Simulation summary

| Compound | Space group | Functional | Remark | top zone-centre optical mode [cm⁻¹] |
|---|---|---|---|---|
| 6H-BaFeO3 | #194 | r2SCAN+U | has imaginary modes; without LO-TO splitting | 601 |